Formula; Space group; Functional; Result
SbBO₃; No. 33; LDA; theoretical smallest valence-to-conduction band separation at the same k-point 3.71 eV
Hf3Ta2N3; I4/mmm; r²SCAN; bulk elastic modulus 251 GPa
FeGa₃O₆ (iron gallium oxide); No. 8; r²SCAN; E_f -1.90 eV/atom
Gd₂Sc₂OsCl₄ (gadolinium scandium osmium chloride); No. 15; r²SCAN; "calculated density 5.53 g/cm^3; ΔE vs. competing phases 23 meV atom⁻¹; cohesive energy per atom 4.96 eV/atom"
O1-nickel dioxide; -; r²SCAN; "calculated density 4.90 g/cm^3; cohesive energy per atom 4.33 eV/atom"
half-Heusler LiMgSb; F-43m; r²SCAN; volume per atom 24.1 Å³/atom
cobalt hydroxide fluoride; No. 31; r2SCAN+rVV10; theoretical VBM–CBM gap 1.52 eV
intermetallic Hf₂Ni₂Bi; No. 65; r²SCAN; magnetic moment per atom 0.00 μB per atom